DFT results

According to r²SCAN+rVV10, RuO4 adsorbed on a full inhibitor layer of butylphosphonic acid (bound by BuPO3H2 → PC4H10O3* + ½ H2; 5.4 per nm²) on clean Cu(111) (slab cell with a surface area of 1.48 nm²) (remark: not checked against measurements; the adsorbed precursor is ionized, so this holds only at about one per cell) has a molecular adsorption energy (negative if bound) of -0.69 eV.
At the harmonic transition-state theory on optB88-vdW//rev-vdW-DF2 level, the reaction of adsorbed TaF5 with adsorbed H to form adsorbed TaF4 and HF on the N-terminated (10-11) surface of ε-TaN (remark: the same calculation in rev-vdW-DF2 missed its lab check on barriers; a lower path, on which other bonds change too, may exist; only an estimate, as no saddle converged; a reactant or product has no intact minimum) shows a log10 of the forward rate constant in s⁻¹ (200 °C, per site at unit coverages) of -18.4, a log10 of the forward rate constant in s⁻¹ (300 °C, per site at unit coverages) of -12.8 and a log10 of the forward rate constant in s⁻¹ (400 °C, per site at unit coverages) of -8.9.
At the r²SCAN ΔSCF on r²SCAN+rVV10 geometries level, a surface Mo atom (bonded to H and 10 Mo, and to N of the adsorbate; 0.1 Å above the adsorbate-free surface's top heavy atom) beside the adsorbed product of the step NH3 → NH2* + H* (NH3 dissociates at a bond to H) on clean Mo(110) (adsorption density 0.89 nm⁻²) (remark: the product may have lower forms) shows a core-level Mo 3d5/2 binding energy (from the Fermi level, calibrated to one measured line) of 227.90 eV, a core-level Mo 3d5/2 binding-energy shift (relative to the substrate's own line) of 0.00 eV, an initial-state part of the Mo 3d5/2 shift (relative to the substrate's own line) of 0.13 eV and a final-state (screening) part of the Mo 3d5/2 shift (relative to the substrate's own line) of -0.13 eV.
At the ωB97X-D3(BJ) level, gaseous Ga(C5Me5)Me (name: methyl(pentamethylcyclopentadienyl)gallium) shows a shortest Ga-C distance (center to ligand) of 2.046 Å, a longest Ga-C distance (center to ligand) of 2.433 Å and a C-Ga-C5Me5 angle of 125 degrees.
According to scalar-relativistic LDA, an isolated neutral Si–Mn atom pair (collision treated classically, repulsive wall only, lowest state found, as a function of relative translational energy) (remark: not checked against measurements) has a momentum-transfer cross section (at 100 eV) of 2.91 Å², a momentum-transfer cross section (at 300 eV) of 1.75 Å², a momentum-transfer cross section (at 1000 eV) of 0.827 Å² and a momentum-transfer cross section (at 3000 eV) of 0.376 Å².
At the RPBE ΔSCF on r²SCAN+rVV10 geometries level, a surface Rh atom (bonded to H and 9 Rh; level with the adsorbate-free surface's top heavy atom; one of 2 alike) beside reacted SiH(NMe2)3 (split into C6H18N3Si (on Rh) and H (on Rh)) on clean Rh(111) (adsorption density 1.01 nm⁻²) (remark: its lab check passed, but had no case like this; other products may be lower) shows a core-level Rh 3d5/2 binding energy (from the Fermi level, calibrated to one measured line) of 306.74 eV and a core-level Rh 3d5/2 binding-energy shift (relative to the substrate's own line) of -0.48 eV.
At the DD-r²SCAN level, Pd on Ga's site in wurtzite GaN (space group P63mc) (net spin 3 μB at charge 0 and 2 μB at charge -1) (remark: from an extrapolated curve; such barriers missed their lab check, and real ones can be far lower) shows a classical capture barrier from the configuration-coordinate curves (electron capture at charge 0) of 0.45 eV.
At the r²SCAN+rVV10 level, the etch step (*O)3SiBr + HF(g) → (*O)2SiBrF + *OH (HF breaking the Si-O back bond) on α-cristobalite SiO2(101) with 4.9 single silanols per nm² (1.63 nm² cell) shows a calculated gap of the thin slab with its surface states (before the step) of 6.38 eV and a calculated gap of the thin slab with its surface states (with the products adsorbed) of 6.43 eV.
According to r²SCAN+rVV10, the band of the antisymmetric Si-Cl stretch of Cl bonded to Si (one mode per cell) at the reacting site after the step SiCl2(g) → SiCl2* (at the two atoms of one dimer (bare Si and bare Si)) on (2×1) reconstruction of clean Si(001) (A_cell = 2.4 nm²) (remark: not checked against measurements; this method's intensities are noisy on Si and Ge, and weak ones by twofold or more; the product may have lower forms) has an infrared intensity (per cell, field normal to the surface) of 0.0 km/mol.
According to r²SCAN on HSE06 geometries, interstitial H next to interstitial N in monoclinic HfO2 (space group P21/c) (charge +1, spin 1/2, about C1 symmetry, nucleus: Hf with 7 O at 2.03 to 2.30 Å and 1 N at 2.86 Å, 2.86 Å from the atom with the most spin) (remark: this charge is never the stable one; the isotropic part lacks core polarization) has an isotropic ¹⁷⁷Hf hyperfine coupling a of 15.8 MHz and an axial ¹⁷⁷Hf hyperfine coupling b (A∥ = a + 2b) of 1.43 MHz.
At the DFT-r2SCAN level, Si incorporated on the Ga sublattice complexed with Zn on the Ga site in InGaZnO4 (space group P2/m) (Ga and Zn ordered in rows, charge 0, C1 symmetry, local vibrational mode: the 3rd highest of 4, mostly of atoms other than the defect's Si) (remark: its lab check passed, but had no case like this) shows a harmonic wavenumber of 809 cm-1, a harmonic wavenumber (³⁰Si in place of ²⁸Si at the defect's Si) of 808 cm-1 and a harmonic wavenumber (¹⁸O in place of ¹⁶O at an O 1.68 Å from the defect's Si) of 800 cm-1.
According to HISS, interstitial H near the interface of SiO2 on Si0.75Ge0.25(110) strained to Si (0.6 Å into the Si0.75Ge0.25 from interface 2, bonded to 1 O at charge +1, bonded to 1 Si at charge -1, Fermi level at the VBM of Si0.75Ge0.25, against H2 molecules) (remark: one site in one model; not checked against measurements) has a formation energy (charge 0) of 1.55 eV and a formation energy (charge -1) of 2.14 eV.